{"formula": "MoWSi2", "sg": "#99", "case": "point defect Mo_W^{0}, 32-atom cell, from the pure elements", "xc": "DFT-PBEsol", "formation enthalpy [eV]": -0.28}
{"formula": "Sc2Cu2Bi", "sg": "P4/mbm", "case": "neutral Sc-on-Bi antisite, 30-atom cell, from the pure elements", "xc": "r2SCAN+SOC", "remark": "doubtful: it includes the strain energy of another functional's geometry", "formation enthalpy [eV]": 0.76}
{"formula": "PtRhFe4", "sg": "#216", "case": "point defect O_i^{0}, 24-atom cell, from the pure elements", "xc": "SOGGA11", "remark": "doubtful: it includes the strain energy of another functional's geometry", "formation enthalpy [eV]": 1.31}
{"formula": "SnCaAs2O8", "sg": "#12", "case": "point defect V_As^{0}, 48-atom cell, from the pure elements", "xc": "DFT-PBEsol", "formation enthalpy [eV]": 7.51}
{"formula": "Mg2Sr6N", "sg": "#225", "case": "point defect Sr_i^{0}, 36-atom cell, from the pure elements", "xc": "DFT (LDA)", "remark": "doubtful: it includes the strain energy of another functional's geometry", "formation enthalpy [eV]": 1.36}
{"formula": "CdLaCsTe3", "sg": "#63", "case": "point defect V_Te^{0} (5-fold site), 36-atom cell, from the pure elements", "xc": "WC", "remark": "doubtful: it includes the strain energy of another functional's geometry", "formation enthalpy [eV]": 2.39}
{"formula": "Sc8P3Te3S", "sg": "#166", "case": "point defect S_i^{0}, 30-atom cell, from the pure elements", "xc": "MS2", "remark": "doubtful: it includes the strain energy of another functional's geometry", "formation enthalpy [eV]": -4.46}
{"formula": "Rh4YSr2Sb3", "sg": "#115", "case": "point defect Sb_i^{0}, 30-atom cell, from the pure elements", "xc": "optB88-vdW", "remark": "doubtful: it includes the strain energy of another functional's geometry", "formation enthalpy [eV]": 1.89}
{"formula": "In3Se2", "sg": "Fdd2", "case": "neutral Se-on-In antisite (5-fold site), 30-atom cell, In-rich", "xc": "DFT-PBEsol", "formation enthalpy [eV]": 0.93}
{"formula": "In7Ir2Ca", "sg": "#139", "case": "point defect V_In^{0} (12-fold site), 30-atom cell, from the pure elements", "xc": "optB88-vdW", "remark": "doubtful: it includes the strain energy of another functional's geometry", "formation enthalpy [eV]": 1.06}
{"formula": "Ru2MnAs", "sg": "#123", "case": "point defect As_Mn^{0}, 32-atom cell, from the pure elements", "xc": "DFT-PBEsol", "formation enthalpy [eV]": 0.24}
{"formula": "Ga2Hf", "sg": "#65", "case": "point defect V_Hf^{0}, 36-atom cell, Hf-rich", "xc": "MACE-MPA-0 (machine-learned potential)", "formation enthalpy [eV]": 2.04}